First-principles data

Task: estimate the HSE06 on r²SCAN geometries result for a Zn atom (bonded to 4 O; 2.07 Å from the defect) at an O vacancy (charge +2; the missing O was bonded to 1 In, 1 Ga and 2 Zn; nearest metals Zn at 2.1 Å, Zn at 2.3 Å, In at 2.5 Å, Zn at 3.0 Å and Ga at 3.1 Å) in amorphous InGaZnO4 (cooled at 3 K/ps) (remark: such values missed their lab check; a learned potential made the glass; includes a lasting rearrangement of the glass).
Answer: nuclear quadrupole coupling constant C_Q of ⁶⁷Zn 35.4 MHz